Calculations on Mg2HfAs (space group Cmcm, No. 63) with r2SCAN+rVV10 yield a ρ_calc of 6.54 g/cc, a formation energy ΔE_cp relative to the most competing phases of 253 meV atom⁻¹, an E_coh of 3.69 eV atom⁻¹ and an electronic density of states at the Fermi level N(E_F) of 0.39 per eV per atom.

Calculations on TaAu2 (space group P4/nmm, No. 129) (without spin polarization) with DFT-r2SCAN yield a ρ_calc of 18.10 g/cc, an E_coh of 5.03 eV atom⁻¹ and an electronic density of states at the Fermi level N(E_F) of 0.351 per eV per atom.

With r2SCAN+rVV10, we obtain for BiSb2S5 (space group C2, No. 5) a ρ_calc of 5.05 g/cc, a formation energy ΔE_cp relative to the most competing phases of 16 meV atom⁻¹ and an E_coh of 3.27 eV atom⁻¹.

Calculations on CaTi(BO3)2 (space group R-3, No. 148) with DFT-r2SCAN yield a ρ_calc of 3.27 g/cc, a formation energy ΔE_cp relative to the most competing phases of 7 meV atom⁻¹ and an E_coh of 6.66 eV atom⁻¹.

With r2SCAN+rVV10, we obtain for MoSi2O7 (space group P63/mmc) a ρ_calc of 2.85 g/cc, a formation energy ΔE_cp relative to the most competing phases of 248 meV atom⁻¹ and an E_coh of 5.98 eV atom⁻¹.

With r2SCAN+rVV10, we obtain for CoAlCrBSe6 (space group C2/m, No. 12) a ρ_calc of 5.44 g/cc, an E_coh of 4.01 eV atom⁻¹ and an electronic density of states at the Fermi level N(E_F) of 0.343 per eV per atom.

With r2SCAN+rVV10, we obtain for Ge2WSe7 (space group P2, No. 3) a ρ_calc of 5.57 g/cc, a formation energy ΔE_cp relative to the most competing phases of 33 meV atom⁻¹ and an E_coh of 3.87 eV atom⁻¹.

Calculations on Mn2RuO6 (space group P42/mnm, No. 136) with DFT-r2SCAN yield a ρ_calc of 5.85 g/cc, a formation energy ΔE_cp relative to the most competing phases of -4 meV atom⁻¹ and an E_coh of 5.05 eV atom⁻¹.